{"formula": "O2 adsorbed on bare α-quartz SiO2(0001), closed by siloxane bridges", "case": "coverage 0.70 per nm², intact", "xc": "r2SCAN+rVV10", "shortest nonbonded distance from adsorbate O to surface O [Å]": 3.11, "largest change in O-O bond length on adsorption [Å]": 0.000}